Simulation summary

Task: estimate the HSE06 on r²SCAN geometries result for a Zn atom (bonded to 4 O; 2.56 Å from the defect) at interstitial H (charge -1; as a hydroxyl; nearest metals Zn at 2.6 Å, In at 2.8 Å, In at 2.8 Å, Zn at 2.9 Å and Zn at 3.1 Å) in amorphous InGaZnO4 of low density (4.75 g/cm³) (remark: such values missed their lab check; a learned potential made the glass; it may ionize in a larger cell; metals trap two of the electrons, and in HSE06 such forms are almost never as stable as charge +1).
Answer: quadrupole coupling C_Q of ⁶⁷Zn -17.3 MHz